Simulation summary

| formula | symmetry | method | remark | formation energy [eV/atom] |
|---|---|---|---|---|
| cubic RbBaHgSb | F-43m, No. 216 | DFT-r2SCAN | - | -0.78 |
| tetragonal CaIn2Te4 | I4/m, No. 87 | DFT (LDA) | - | -0.58 |
| tetragonal CaHfN2 | I4_1/amd, No. 141 | SCAN+rVV10 | - | -1.80 |
| TlPSSe2 | Immm | DFT-r2SCAN | - | -0.32 |
| cubic Ba2CrNbO6 | Fm-3m, No. 225 | DFT (LDA) | not the ground state; doubtful: it includes the strain energy of another functional's geometry | -3.20 |
| rhombohedral PdPt2Sb2 | R-3m, No. 166 | PET-OMat-S (machine-learned potential) | - | -0.37 |
| triclinic ordered AgIn0.5Al0.5SSe | P1, No. 1 | MACE-MPA-0 (machine-learned potential) | - | -0.57 |
| tetragonal ordered Mg0.2Zn0.8O | I4/mmm, No. 139 | DFT-HSE06 | - | -1.69 |
| trigonal AuAg2Sn | P3m1, No. 156 | DFT-HSE06 | doubtful: it includes the strain energy of another functional's geometry | 0.09 |
| orthorhombic B4P3N | Imm2, No. 44 | DFT-HSE06 | doubtful: it includes the strain energy of another functional's geometry | -0.17 |
| monoclinic ordered Ta0.25Nb0.75AsO | Cm, No. 8 | r2SCAN+D3(BJ) | doubtful: it includes the strain energy of another functional's geometry | -1.22 |
| monoclinic SbTeSe | C2/m, No. 12 | PET-OMAD-S (machine-learned potential) | - | -0.13 |
| orthorhombic NiAsTe | Pmn2_1, No. 31 | TM | - | -0.23 |
| InGa3PSb3 | Pmm2 | PET-MAD-S 1.6 (machine-learned potential) | - | -0.26 |
| orthorhombic ordered Hf0.5Ti0.5N | Pmmn, No. 59 | PET-OMat-S (machine-learned potential) | - | -1.79 |
| tetragonal Co2HfGe2 | I4/mmm, No. 139 | DFT-HSE06 | - | -0.26 |
| rhombohedral Ti2CuAl3 | R-3m, No. 166 | r2SCAN+D3(BJ) | - | -0.45 |
| YPd2Al | R-3m | SCAN | - | -1.04 |
| monoclinic YAgSeS | Cm, No. 8 | revTPSS | doubtful: it includes the strain energy of another functional's geometry | -1.28 |
| orthorhombic ordered HfIn0.5Ga0.5 | Amm2, No. 38 | DFT-PBEsol | - | -0.30 |
| LuTeF | R-3m | PET-MAD-S 1.6 (machine-learned potential) | - | -2.76 |
| trigonal VTaCSe2 | P3m1, No. 156 | rev-vdW-DF2 | - | -0.76 |
| tetragonal TaFeRh2 | P4/mmm, No. 123 | DFT-PBEsol | - | -0.43 |
| trigonal CsZnBiF6 | P312, No. 149 | DFT (LDA) | - | -2.53 |